Simulation summary

Formula	Space group	Method	Result
Nb4Co3Ni	Amm2	DFT (PBEsol)	density of states within about 0.2 eV of the Fermi level 1.017 states/eV per atom
monoclinic AgNCO	#6	GW (G0W0 from HSE06)	theoretical band gap 3.71 eV